Task: estimate the r²SCAN molecular dynamics result for one impact of a neutral 50 eV Ne atom on fluorinated monoclinic HfO2(-111), with 18.3 F per nm² (incident along the normal, on a line that passes 1.14 Å from F 1.0 Å above the top and 1.30 Å from Hf 0.5 Å below the top, slab at 0 K, depths below the host's highest atom, negative above it) (remark: one trajectory, not a mean).
Answer: nearest-neighbor distance of the projectile at t = 0.6 fs 2.79 angstrom, nearest-neighbor distance of the projectile at t = 3.6 fs 2.21 angstrom, nearest-neighbor distance of the projectile at t = 6.6 fs 1.70 angstrom, nearest-neighbor distance of the projectile at t = 9.7 fs 1.38 angstrom, nearest-neighbor distance of the projectile at t = 13.1 fs 1.59 angstrom and nearest-neighbor distance of the projectile at t = 16.5 fs 1.69 angstrom

Task: estimate the r²SCAN molecular dynamics result for one impact of a neutral 50 eV Ne atom on clean Si(100) surface with the p(2×2) buckled-dimer reconstruction (incident along the normal, on a line that passes 1.79 Å from Si at the top and 0.84 Å from Si 1.4 Å below the top, slab at 0 K, depths below the host's highest atom, negative above it) (remark: one trajectory, not a mean).
Answer: nearest-neighbor distance of the projectile at t = 0.6 fs 3.30 angstrom, nearest-neighbor distance of the projectile at t = 3.6 fs 2.77 angstrom, nearest-neighbor distance of the projectile at t = 6.6 fs 2.32 angstrom, nearest-neighbor distance of the projectile at t = 9.6 fs 1.99 angstrom, nearest-neighbor distance of the projectile at t = 12.6 fs 1.83 angstrom and nearest-neighbor distance of the projectile at t = 15.8 fs 1.35 angstrom

Task: estimate the r²SCAN molecular dynamics result for one impact of a neutral 25 eV Ar atom on bare α-Al2O3(0001) (incident along the normal, on a line that passes 0.74 Å from O 0.1 Å below the top and 1.36 Å from Al at the top, slab at 0 K, depths below the host's highest atom, negative above it) (remark: one trajectory, not a mean).
Answer: nearest-neighbor distance of the projectile at t = 1.2 fs 3.83 angstrom, nearest-neighbor distance of the projectile at t = 7.1 fs 3.19 angstrom, nearest-neighbor distance of the projectile at t = 13 fs 2.57 angstrom, nearest-neighbor distance of the projectile at t = 18.9 fs 2.01 angstrom, nearest-neighbor distance of the projectile at t = 26.5 fs 1.71 angstrom and nearest-neighbor distance of the projectile at t = 43.7 fs 2.00 angstrom

Task: estimate the r²SCAN molecular dynamics result for one impact of a neutral 25 eV He atom on rearranged amorphous Si₃N₄ with NH₂ and NH groups (incident along the normal, on a line that passes 1.12 Å from N 4.2 Å below the top and 0.41 Å from Si 5.2 Å below the top, slab at 0 K, depths below the host's highest atom, negative above it) (remark: the pseudopotentials make the closest collision's repulsion too low; one trajectory, not a mean; a learned potential made the glass).
Answer: nearest-neighbor distance of the projectile at t = 11.7 fs 1.61 angstrom, nearest-neighbor distance of the projectile at t = 13.7 fs 1.31 angstrom, nearest-neighbor distance of the projectile at t = 17 fs 0.92 angstrom, nearest-neighbor distance of the projectile at t = 21.9 fs 1.35 angstrom, nearest-neighbor distance of the projectile at t = 31.2 fs 1.37 angstrom and nearest-neighbor distance of the projectile at t = 44 fs 1.74 angstrom

Task: estimate the r²SCAN molecular dynamics result for one impact of a neutral 25 eV Ar atom on α-cristobalite SiO2(101) with 4.9 single silanols per nm², after adding 2.5 HCl per nm² (incident along the normal, on a line that passes 1.64 Å from O 0.3 Å below the top and 1.97 Å from H at the top, slab at 0 K, depths below the host's highest atom, negative above it) (remark: one trajectory, not a mean).
Answer: nearest-neighbor distance of the projectile at t = 1.2 fs 3.30 angstrom, nearest-neighbor distance of the projectile at t = 7.1 fs 2.98 angstrom, nearest-neighbor distance of the projectile at t = 13 fs 2.79 angstrom, nearest-neighbor distance of the projectile at t = 18.9 fs 2.75 angstrom, nearest-neighbor distance of the projectile at t = 24.9 fs 2.38 angstrom and nearest-neighbor distance of the projectile at t = 30.8 fs 2.05 angstrom

Task: estimate the r²SCAN molecular dynamics result for one impact of a neutral 5 eV H atom on clean TiN(100) (incident along the normal, aimed at a point 0.1 Å from the highest Ti atom, on a line that passes 0.10 Å from Ti 0.2 Å below the top and 0.10 Å from N 2.2 Å below the top, slab at 0 K, depths below the host's highest atom, negative above it) (remark: one trajectory, not a mean; leaves out the loss to the electrons, which may be larger).
Answer: nearest-neighbor distance of the projectile at t = 11 fs 2.45 angstrom

Q: What does r²SCAN molecular dynamics give for one impact of a neutral 35 eV Ar atom on GaN(0001), with three Cl for every four top Ga atoms (incident along the normal, aimed at a point 0.1 Å from the middle of the widest gap between the top atoms, on a line that passes 0.89 Å from Ga 0.1 Å below the top and 0.96 Å from N 0.7 Å below the top, slab at 0 K, depths below the host's highest atom, negative above it) (remark: one trajectory, not a mean)?
A: The nearest-neighbor distance of the projectile at t = 1 fs is 3.68 angstrom, the nearest-neighbor distance of the projectile at t = 6 fs is 3.18 angstrom, the nearest-neighbor distance of the projectile at t = 11 fs is 2.74 angstrom, the nearest-neighbor distance of the projectile at t = 16.1 fs is 2.41 angstrom, the nearest-neighbor distance of the projectile at t = 21.5 fs is 2.26 angstrom and the nearest-neighbor distance of the projectile at t = 27 fs is 1.92 angstrom.

Task: estimate the r²SCAN molecular dynamics result for one impact of a neutral 5 eV H atom on single free-standing layer of hexagonal BN (incident along the normal, aimed at a point 0.1 Å from the highest B atom, on a line that passes 0.10 Å from B at the top and 1.38 Å from N at the top, slab at 0 K, depths below the host's highest atom, negative above it) (remark: one trajectory, not a mean).
Answer: nearest-neighbor distance of the projectile at t = 0.3 fs 2.81 angstrom, nearest-neighbor distance of the projectile at t = 2.3 fs 2.18 angstrom, nearest-neighbor distance of the projectile at t = 4.4 fs 1.55 angstrom, nearest-neighbor distance of the projectile at t = 7 fs 0.86 angstrom, nearest-neighbor distance of the projectile at t = 7.4 fs 0.83 angstrom and nearest-neighbor distance of the projectile at t = 10.5 fs 1.48 angstrom

Task: estimate the r²SCAN molecular dynamics result for one impact of a neutral 50 eV Ar atom on ML MoS₂ (incident at 75° from the normal, on a line that passes 1.18 Å from S at the top and 0.63 Å from S at the top, slab at 0 K, depths below the host's highest atom, negative above it) (remark: one trajectory, not a mean).
Answer: nearest-neighbor distance of the projectile at t = 122 fs 3.97 angstrom

Q: What does r²SCAN molecular dynamics give for one impact of a neutral 50 eV Ar atom on Cl-covered Si₀.₅Ge₀.₅(100)(2×1) (two Cl per dimer, one on each atom) (incident along the normal, on a line that passes 1.58 Å from Cl 1.9 Å above the top and 1.82 Å from Si 2.5 Å below the top, slab at 0 K, depths below the host's highest atom, negative above it) (remark: one trajectory, not a mean)?
A: The nearest-neighbor distance of the projectile at t = 0.8 fs is 3.66 angstrom, the nearest-neighbor distance of the projectile at t = 5 fs is 3.09 angstrom, the nearest-neighbor distance of the projectile at t = 9.2 fs is 2.56 angstrom, the nearest-neighbor distance of the projectile at t = 13.5 fs is 2.10 angstrom, the nearest-neighbor distance of the projectile at t = 17.9 fs is 1.84 angstrom and the nearest-neighbor distance of the projectile at t = 22.6 fs is 1.90 angstrom.

Task: estimate the r²SCAN molecular dynamics result for one impact of a neutral 25 eV He atom on clean W(100) (incident along the normal, on a line that passes 1.86 Å from W at the top and 1.99 Å from W at the top, slab at 0 K, depths below the host's highest atom, negative above it) (remark: one trajectory, not a mean).
Answer: nearest-neighbor distance of the projectile at t = 456.3 fs 1.64 angstrom